Simulation summary

At the PBEsol on HSE06 geometries level, an O vacancy with added N (charge +1; 1.6 Å into the amorphous SiO2 from the interface; nearest its centre are N at 0.0 Å, O at 1.5 Å and Si at 1.7 Å) in a stack of model 2 of the amorphous SiO2/amorphous InGaZnO4 heterostructure (remark: atoms' shifts narrowly missed their lab check; one small model of the interface) shows an initial-state O 1s binding-energy shift caused by the defect (one atom 3.3 Å from the defect's centre) of 0.33 eV, an initial-state O 1s binding-energy shift caused by the defect (one atom 3.6 Å from the defect's centre) of 0.80 eV, an initial-state O 1s binding-energy shift caused by the defect (one atom 3.7 Å from the defect's centre, the lower in value of 2 sorts there) of 0.41 eV and an initial-state O 1s binding-energy shift caused by the defect (one atom 3.7 Å from the defect's centre, the higher in value of 2 sorts there) of 0.83 eV.
At the LAK on r2SCAN geometries level, a Zn atom (bonded to 5 O at 2.02 to 2.22 Å) in amorphous gallium zinc oxide with an atomic Ga:Zn ratio of 1:1 (defect-free, quenched sample 5) (remark: such values missed their lab check; a learned potential made the glass) shows a quadrupole coupling C_Q of ⁶⁷Zn of 11.5 MHz.
At the r2SCAN+rVV10 level, t-Hf0.5Zr0.5O2:Sr (P42/nmc) with 6.25% Sr on the cation sublattice and 3.12% charge-compensating V_O on the O sublattice (clamped to the polar phase's (001) plane at +2% biaxial strain, in its own lowest orientation, one quasi-random Hf15Zr15Sr2O62 cell) (remark: the tetragonal cell is distorted, and is tetragonal only on average) shows a volume per cation site of 34.97 Å³ and a mean in-plane stress (positive if tensile) of 6.9 GPa.
At the r2SCAN on r2SCAN+rVV10 geometries level, a Cl atom (in Cl2Sb; bonded to Sb; one of 2 alike) of the adsorbed product of the step N-H* + SbCl3 → N-SbCl2* + HCl on β-Si3N4(0001) (6.0 NH2/nm², 6.0 NH/nm²) (coverage 0.67 per nm²) (remark: the product may have lower forms) shows a Bader charge of Cl (ground state) of -0.59 e and a range of the initial-state Cl 2p3/2 shifts over the like atoms (highest less lowest) of 0.16 eV.
According to optB86b-vdW on r2SCAN geometries, interstitial Fe diffusion in HfC [Fm-3m] has a magnetic moment of Fe (at the transition state) of 0.9 μB.
At the HISS level, V_N near the Al2O3/Al0.25Ga0.75N(0001) interface (1.5 Å into the Al0.25Ga0.75N from interface 1, the Ga face, (0001), of Al0.25Ga0.75N against Al2O3) (remark: one site in one model; a metastable level in HSE06; the same calculation in HSE06 missed its lab check) shows a transition level above valence band of Al0.25Ga0.75N (0/-1) of 3.88 eV.
At the r²SCAN level, an In atom (bonded to 4 O; to 5 O without the defect; 2.44 Å from the defect) at an O vacancy (charge +2; the missing O was bonded to 2 In, 1 Ga and 1 Zn; nearest metals Ga at 2.1 Å, Zn at 2.4 Å, In at 2.4 Å, In at 2.7 Å and Ga at 3.0 Å) in amorphous In-Ga-Zn oxide (In:Ga:Zn = 2:1:2) (remark: such values missed their lab check, which had only other elements; a learned potential made the glass; includes a lasting rearrangement of the glass) shows a quadrupole coupling C_Q of ¹¹⁵In of 230 MHz and a field-gradient asymmetry η of 0.83.
According to HSE06 + transition-state theory with a kT/h prefactor, near-interface oxygen vacancy in a-HfO2/a-SiO2 (2.0 Å into the amorphous HfO2 from interface 2, total charge +1, reaction: H in the O vacancy → the vacancy + H on a nearby anion) (remark: one path at one site in one model; not checked against measurements) has a log10 of the zero-point-corrected forward rate per second (at 125 °C) of -27.7, a log10 of the zero-point-corrected forward rate per second (at 400 °C) of -10.9, a log10 of the zero-point-corrected reverse rate per second (at 125 °C) of 4.5 and a log10 of the zero-point-corrected reverse rate per second (at 400 °C) of 8.1.
According to r2SCAN on HSE06 geometries, the La-H pair (La_{Zr}–H_{i}) in HfZrO4 [Pc] (polar orthorhombic phase, Hf and Zr in alternate (001) planes, charge -1, spin 1/2, about C1 symmetry, nucleus: Zr with 7 O at 2.12 to 2.38 Å and 1 H at 2.43 Å, with the most spin) (remark: hardly checked against measurements for such a metal; this charge is never the stable one; the orbital term is left out, and may be large; the isotropic part lacks core polarization; in a test radical the isotropic part was over 25% off the all-electron value) has an axial ⁹¹Zr hyperfine coupling b (A∥ = a + 2b) of -9.82 MHz.
At the transition-state theory on r2SCAN+rVV10 with PBEsol's prefactor level, a single In adatom at an A step (with a square microfacet) of Ru(0001) (remark: this method missed its lab check on barriers; the slab's magnetism may be an artefact; only a scale, as the barrier is under 3 kT) shows a rate per path of descending the step by a hop (400 °C) of 5.5e+10 s⁻¹.
At the LAK on r2SCAN geometries level, an O atom (neighbours Ga at 1.85 Å (which has 4 O), Ga at 1.85 Å (5 O), Ga at 2.06 Å (4 O); 2.12 Å from the defect) at an O vacancy holding two H (charge 0; as two H on metals; the missing O was bonded to 3 Ga; nearest metals Ga at 1.6 Å, Ga at 2.0 Å, Ga at 2.1 Å, Ga at 3.0 Å and Ga at 3.6 Å) in Ga2O3 in the amorphous state (remark: such values missed their lab check; a learned potential made the glass) shows a quadrupole coupling C_Q of ¹⁷O of 4.15 MHz and a field-gradient asymmetry η of 0.41.
According to r2SCAN+rVV10, the reaction O-AlMe(OiPr)* + N2H4 → O-Al(OiPr)(NHNH2)* + CH4 (co-reactant's ligand exchange; following O-H* + AlMe2(OiPr) → O-AlMe(OiPr)* + CH4; the grafted Al is bonded to one O and one OH of the surface) on low-cristobalite SiO2(101) carrying 4.9 single (Q³) SiOH groups per 100 Å² (1.63 nm² cell) has a length of the new Al-N bond in the product of 1.80 Å.